Computed values

- SbSeO (I4/mmm): LDA volume 19 Å³ per atom
- Sr2CaIn3Bi6 (C2/m), strained +3% in shear between [001] and [010]: PBEsol (remark: without LO-TO splitting) highest zone-center phonon 152 cm⁻¹
- CdSiP2 (cadmium silicon phosphide) (I-42d): PBEsol calculated smallest direct gap 1.246 eV; vs measured: smallest direct gap = 2.75 eV (chalcopyrite, 300 K, electroreflectance)
- CsClF6 (R-3), +1.6% biaxial strain in the (0001) plane, other dimensions held: optB88-vdW energy relative to the unstrained cell 0.291 meV/atom, mean in-plane stress, positive in tension 0.694 GPa
- GeS2 (P42/mnm): PBEsol highest zone-centre vibration of the computed cell 374.9 cm⁻¹
- WNbMo4 (P-3m1): rev-vdW-DF2 density of states within about 0.2 eV of the Fermi level 0.540 states/eV per atom
- kesterite CZTSe (I-4), biaxially strained by -0.5% in the (100) plane: PET-OMat-S (machine-learned potential) energy relative to the unstrained cell 0.262 meV/atom, mean in-plane stress, positive in tension -0.339 GPa
- Mg4InGaNb2N8 (Pm): r²SCAN static dielectric constant 11
- W2SO5 (P4mm): PBEsol (remark: doubtful: it relaxed to a cell whose proportions differ from the given one's by over 8%) volume 18 Å³ per atom
- MgZnCd5Te7 (Cm): HSE06 calculated smallest direct gap 1.764 eV
- BaAuGa3 (I4mm): HSE06 volume 23 Å³ per atom
- Mg2Zn2SSe3 (P3m1), under uniaxial strain of +1% in the [11-20] direction: HSE06 calculated smallest direct gap 2.655 eV